Calculated properties

compound & space group & functional & calculated VBM–CBM gap [eV] \\
\hline
ordered Mg0.8Zn0.2Se & I-4m2 & WC & 2.3 \\